Within r2SCAN+rVV10, rhombohedral K₂PbSeSO₈ (R3m, rhombohedral) is found to have a hole mass (harmonic mean over directions) of 2.837 m_e.
Within DFT (LDA), tetragonal TiSiC₂ (P4̄m2, tetragonal) is found to have a hole mass (harmonic mean over directions) of 1.151 m_e, a shear modulus (Hill average) of 58.45 GPa, a Young's modulus (Hill average) of 159.7 GPa, an elastic constant C11 of 373.6 GPa and an elastic constant C12 of 72.96 GPa.
Within r2SCAN+D3(BJ), orthorhombic BiSbSe₃ (Pmn2₁, orthorhombic) is found to have a hole mass (harmonic mean over directions) of 0.809 m_e, a highest zone-centre vibration of the computed cell of 215.1 cm⁻¹ and an energy of mixing from Sb2Se3 and Bi2Se3 in the Pnma structure of 6.118 meV/atom.
Within mTASK, hexagonal LiBa₂AgAs₂ (P6̄m2, hexagonal) is found to have a hole mass (harmonic mean over directions) of 0.163 m_e.
Within WC, trigonal CaAg₂S₂ (P3̄m1, trigonal) is found to have a hole mass (harmonic mean over directions) of 0.368 m_e.
Within vdW-DF2, tetragonal Rb₂K₂OBr₂ (I4/mmm, tetragonal) (remark: doubtful) is found to have a hole mass (harmonic mean over directions) of 1.492 m_e.
cubic Be₄Se₃O (P4̄3m, cubic) was studied in r2SCAN+D4, where its hole mass (harmonic mean over directions) equals 0.470 m_e and its highest zone-centre vibration of the computed cell equals 662.0 cm⁻¹.
CsKPdO2 (C2/m) was studied in TPSS (remark: doubtful), where its hole mass (harmonic mean over directions) equals 1.723 m_e.
tetragonal BeLiVO₄ (I4̄, tetragonal) was studied in LDA+U (remark: doubtful), where its hole mass (harmonic mean over directions) equals 5.276 m_e.
monoclinic Cs₂KRbAu₂P₂ (Pm, monoclinic) was studied in DFT-PBEsol, where its hole mass (harmonic mean over directions) equals 1.192 m_e, its shear modulus (Hill average) equals 8.18 GPa, its Young's modulus (Hill average) equals 21.73 GPa, its highest zone-centre vibration of the computed cell equals 308.3 cm⁻¹, its energy of mixing from CsRbAuP and CsKAuP in the P21/m structure equals 1.047 meV/atom and its Poisson's ratio (Hill average) equals 0.327.
Within r2SCAN+rVV10, Y2Ga2AlN5 (R-3m) is found to have a hole mass (harmonic mean over directions) of 0.503 m_e.
monoclinic ScGaAl₂N₄ (P2/m, monoclinic) was studied in DFT-PBEsol, where its hole mass (harmonic mean over directions) equals 0.522 m_e, its shear modulus (Hill average) equals 167.6 GPa, its Young's modulus (Hill average) equals 407.2 GPa, its Poisson's ratio (Hill average) equals 0.215 and its longitudinal speed of sound in a polycrystal equals 9.593 km/s.